[SCAN+rVV10] Sc9ZrAl2 (#123): N(E) within ~0.4 eV of EF = 1.249 states/eV per atom
[hybrid DFT (HSE06)] Ta5Nb6Pd (Immm): computed energy band gap = 0.00 eV
[SCAN+rVV10] TiZnIn2 (#123): N(E) within ~0.4 eV of EF = 0.356 states/eV per atom
[DFT (PBEsol)] ordered AuInTe0.25Se1.75 (#6): formation energy per atom = -0.29 eV/atom